Calculated properties

[rev-vdW-DF2] SiH3SiH2 on the Si-terminated tetragonal MoSi2(112) surface at an initial I coverage of 5.6 atoms/nm², surface cell area 1.24 nm² (remark: this method missed its lab check on clean surfaces; the surface itself rearranges; the layer rearranges into a higher form than its reference, and a lower one may exist; the search may have missed a lower arrangement of the layer): formation energy (against SiH4(g) and H2(g)) = -0.09 eV, change in adsorption energy from the clean surface (positive if weaker) = 0.82 eV